Computed values

gas-phase dissociation SiCl(NMe2)2 → Si(NMe2)2 + Cl
functional: ωB97M-V//ωB97X-D3(BJ)
remark: not checked against measurements
BDE at 0 K: 2.80 eV

gas-phase RuH<sub>2</sub>Cl fragmenting into RuH<sub>2</sub> and atomic chlorine
functional: PBE0-D3(BJ)//ωB97X-D3(BJ)
remark: not checked against measurements; a species has a lower, rearranged form
BDE at 0 K: 3.38 eV

dissociation of adsorbed Al(CH<sub>3</sub>)Br<sub>2</sub> into adsorbed AlBr<sub>2</sub> and CH<sub>3</sub> on the Al-terminated Al<sub>3</sub>Ti(110) surface
functional: rev-vdW-DF2
remark: this method puts whole depositions too far uphill
ΔE of reaction with adsorbates at infinite separation: 0.31 eV

amorphous In-Ga-Zn-O (In:Ga:Zn = 2:1:1), O atom (bonded to 2 Ga and 2 Zn; 2.71 Å from the defect) at an O vacancy holding one H (charge -1; as H on metal; the missing O was bonded to 1 In and 2 Ga; nearest metals Ga at 1.9 Å, In at 2.0 Å, Ga at 2.7 Å, Zn at 3.1 Å and Zn at 3.3 Å)
functional: DFT-r2SCAN
remark: not checked against measurements; a learned potential made the glass; it may ionize in a larger cell; metals trap two of the electrons, and in HSE06 such forms are almost never as stable as charge +1; without the cell's charged background, about 0.2 eV higher per unit of positive charge; with the core hole its sign may differ
initial-state ΔBE(O 1s) vs. the O mean in the defect-free film: 0.66 eV
ΔE<sub>B</sub>(O 1s, initial state) with respect to the same site in the defect-free cell: 0.18 eV